DFT-r2SCAN gives orthorhombic Ba6Au5As (Immm) a bare Drude plasma energy of 2.71 eV, a lowest unscreened intraband plasma energy over electric-field directions of 2.50 eV, a first (lowest) plasmon energy of 9.31 eV, a plasmonic figure of merit −ε′/ε″ at 633 nm of 0.23, a solar energy absorption of an opaque layer of 53 % and a visible transmittance T_vis at a film thickness of 10 nm of 48 %.
DFT-r2SCAN gives hexagonal Zr6ZnAs2 (P-62m) a bare Drude plasma energy of 2.74 eV, a lowest unscreened intraband plasma energy over electric-field directions of 1.91 eV, a first (lowest) plasmon energy of 17.55 eV, a solar energy absorption of an opaque layer of 46 %, a visible transmittance T_vis at a film thickness of 10 nm of 24 % and a hyperbolic window width of 0.00 eV.
DFT-r2SCAN predicts that orthorhombic Pr3Os (Pnma) has a bare Drude plasma energy of 2.02 eV, a lowest unscreened intraband plasma energy over electric-field directions of 1.80 eV, a first (lowest) plasmon energy of 12.20 eV, a solar energy absorption of an opaque layer of 40 %, a visible transmittance T_vis at a film thickness of 10 nm of 19 % and a hyperbolic window width of 0.00 eV.
DFT-r2SCAN predicts that orthorhombic CaNi (Cmcm) has a bare Drude plasma energy of 3.31 eV, a lowest unscreened intraband plasma energy over electric-field directions of 2.60 eV, a first (lowest) plasmon energy of 7.39 eV, a plasmonic figure of merit −ε′/ε″ at 633 nm of 0.19, a solar energy absorption of an opaque layer of 48 % and a visible transmittance T_vis at a film thickness of 10 nm of 30 %.